Simulation summary

Cu3CaYS4 (copper calcium yttrium sulfide) (P-43m) by DFT (PBEsol) -> enthalpy of formation -0.8 eV atom⁻¹
Al5S6 (aluminum sulfide) (C2/m) by HSE06 hybrid DFT (remark: doubtful: it includes the strain energy of another functional's geometry) -> enthalpy of formation -0.8 eV atom⁻¹
Ta2MoS5Se (Cm) by DFT-LDA (remark: doubtful: it includes the strain energy of another functional's geometry) -> enthalpy of formation -1.1 eV atom⁻¹
Hf2PtNiSi2 (hafnium platinum nickel silicide) (R3m) by r2SCAN+rVV10 -> enthalpy of formation -0.9 eV atom⁻¹
AuAgGe4P4 (P2/c) by PET-OMAD-S (machine-learned potential) -> enthalpy of formation 0.1 eV atom⁻¹
SnGe (Pmma) by optPBE-vdW (remark: doubtful: it includes the strain energy of another functional's geometry) -> enthalpy of formation 0.1 eV atom⁻¹
intermetallic BaAuGa2 (R-3m) by TM (remark: doubtful: it includes the strain energy of another functional's geometry) -> enthalpy of formation -0.5 eV atom⁻¹
Ta3V3FeIr (R3) by HSE06 hybrid DFT -> enthalpy of formation -0.2 eV atom⁻¹
La2Pd5Pt7Sb2 (lanthanum palladium platinum antimonide) (Fmm2) by rSCAN (remark: doubtful: it includes the strain energy of another functional's geometry) -> enthalpy of formation -0.6 eV atom⁻¹
VTa2NbC4 (vanadium tantalum niobium carbide) (R-3m) by r2SCAN meta-GGA -> enthalpy of formation -0.7 eV atom⁻¹
Cu4SiGeTe6 (Cm) by rSCAN (remark: doubtful: it includes the strain energy of another functional's geometry) -> enthalpy of formation -0.1 eV atom⁻¹
intermetallic Sc3PdGaSn (I4/mmm) by rev-vdW-DF2 (remark: doubtful: it includes the strain energy of another functional's geometry) -> enthalpy of formation -0.7 eV atom⁻¹
Cs3RbSr4Sb4 (I4mm) by PET-OMAD-S (machine-learned potential) -> enthalpy of formation -0.8 eV atom⁻¹
HfSnZnN (hafnium tin zinc nitride) (Cmcm) by SOGGA11 -> enthalpy of formation -0.3 eV atom⁻¹
intermetallic Mg2LaCd3 (Amm2) by PET-OMat-S (machine-learned potential) -> enthalpy of formation -0.2 eV atom⁻¹
SrSbAsO6 (P312) by HSE06 hybrid DFT -> enthalpy of formation -1.9 eV atom⁻¹
Mg6La2Ge3 (magnesium lanthanum germanide) (P-62m) by DFT (PBEsol) -> enthalpy of formation -0.4 eV atom⁻¹
SrPdCuAsSb (P4/nmm) by HSE06 hybrid DFT (remark: doubtful: it includes the strain energy of another functional's geometry) -> enthalpy of formation -0.7 eV atom⁻¹
ZnIn2GeN4 (I-42m) by r2SCAN meta-GGA -> enthalpy of formation -0.2 eV atom⁻¹
GaBAs2 (P3m1) by DFT (PBEsol) -> enthalpy of formation 0.1 eV atom⁻¹
Ba5SnS6 (barium tin sulfide) (C2/m) by DFT (PBEsol) -> enthalpy of formation -1.9 eV atom⁻¹
intermetallic YMn2Ga4 (I4/mmm) by r2SCAN+rVV10 -> enthalpy of formation -0.4 eV atom⁻¹
perovskite gadolinium scandium oxide by r2SCAN meta-GGA -> enthalpy of formation -3.8 eV atom⁻¹
KNaAuAsO4 (I-4) by r2SCAN meta-GGA -> enthalpy of formation -1.4 eV atom⁻¹